Calculated properties

Compound	Space group	Case	Theory	Remark	Result	lab value
HfSnO3	R-3, rhombohedral	atomically thin sheet, 1 monolayer	rev-vdW-DF2	-	hole mass (harmonic mean over directions) 1.639 m_e	-
TiO2	-	(100) thin film, around 12 angstroms thick, outermost oxygen swapped out for sulfur	PBEsol	-	ionization energy 6.93 eV	-
WMoSeTe3	Pm	-	LDA	-	calculated band gap 0.67 eV	-
SnGeTe2	-	sheet	RPBE	doubtful	electron affinity 3.15 eV	-
Al8Te2Se3S3	Cm, monoclinic	atomically thin sheet, layer count 2	SCAN	doubtful	electron affinity 3.82 eV	-
PdPtTi2Si2	Pmn2_1, orthorhombic	(100) surface, d_slab = 5.7 Å	PBEsol	-	work function 4.28 eV	-
ferroelectric TaLiO3	R3c, rhombohedral	Vac_Li× defect, 40-atom supercell, referenced to the pure elements	PBEsol	-	defect formation energy 5.14 eV	-
VTiHf2O8	Pm, monoclinic	Va_O× defect (site 6 of 8), 24 atoms per supercell	PBEsol0	-	calculated gap between filled and empty levels 2.044 eV; net spin moment of the cell 2 μB; largest spin moment on one atom 0.737 μB	-
B2 AlCo	-	(110) surface, d_slab = 4.0 Å	PBE	-	mean distance to the nearest neighbour 2.472 Å; distance between the film's outermost nuclei 2.184 Å; shortest distance between two atoms 2.472 Å	-
CoTiSi	Pnma, orthorhombic	(100) surface, d_slab = 12.1 Å	PBEsol	-	work function 4.87 eV	-
Mg3CdS4	R3m	Cu substituting for Cd, under -1.5% of biaxial strain in the (111) plane, 1 in 4	HSE06	doubtful	net spin moment of the cell 1 μB	-
TiPdSi2	Pmn21	-	PET-MAD-S 1.6 (machine-learned potential)	-	volume 14.3 Å³/atom	-
spinel CdY2Se4	Fd-3m, cubic	-	r2SCAN	-	energy of formation -1.79 eV/atom	-
AgIrSi2	Pmn2_1, orthorhombic	Vac_Ir× defect, 32 atoms per supercell	PBEsol	-	density of states within about 0.4 eV of the Fermi level 0.318 states/eV per atom	-
GaN	-	(10-10) surface, d_slab = 11.2 Å	LDA	doubtful: it includes the strain energy of another functional's geometry	surface energy 1.97 J/m2	-
B1 LiCl	-	(110) surface, d_slab = 5.4 Å	PBE	doubtful: it includes the strain energy of another functional's geometry	surface energy 0.36 J/m2	-
PdCo	R-3m, rhombohedral	(11-20) surface, d_slab = 4.0 Å	LDA	-	calculated band gap 0.00 eV	bulk Pd0.5Co0.5 (alloy): band gap 0 eV (metallic, no gap)
Tl2ClI	Amm2	sheet, 2 layers	GLLB-SC	-	calculated smallest direct gap 3.063 eV	-
NiCoGeSi	Pmn2_1, orthorhombic	-	PBE	-	density of states within about 0.2 eV of the Fermi level 0.344 states/eV per atom	-
LiC6	P6/mmm, hexagonal	(10-10) surface, d_slab = 7.5 Å	PBE	-	work function 5.55 eV	-
Al6Zn	R-3m, rhombohedral	-	PBE	-	lattice constant a 2.876 Å; lattice constant c 47.82 Å	-
Pb6S3SeTe2	C2/m, monoclinic	(100) surface, d_slab = 6.6 Å	r2SCAN	doubtful: it includes the strain energy of another functional's geometry	surface energy 0.49 J/m2	-
ordered WSe0.5Te1.5	P3m1, trigonal	-	rev-vdW-DF2	-	lattice constant a 3.476 Å; lattice constant c 13.85 Å	-
Pt	Fm-3m	(110) surface, 7.0 Å film	PBEsol	-	density of states within about 0.2 eV of the Fermi level 1.929 states/eV per atom	-